{"compound": "Zr transport along the coincidence interface of Cu(111) with TaN(0001) of WC type, N-terminated", "system": "matched at 4:3 surface cells, rotated by 30°, TaN strained by -0.6% and -0.6%", "method": "RPBE", "remark": "the same calculation in r2SCAN missed its lab check; an idealized interface; may depend on the cell's width", "Zr–V pair migration energy along [-101] (Cu sites) [eV]": 1.57, "Zr–V pair migration energy along [1-21] (Cu sites) [eV]": 1.57}